{"compound": "tungsten substituted for titanium at the head-to-tail 90° (101) domain boundary in tetragonal PbTiO3", "system": "DW area 89 Å² per defect, defect charge state +2, frac. coords. (0.5, 0.5, 0.5) in the nonpolar parent cell", "method": "r²SCAN on r²SCAN+rVV10 geometries", "remark": "not checked against measurements; a lower bound", "Eb of the pristine domain wall (same wall area) [eV]": 0.047}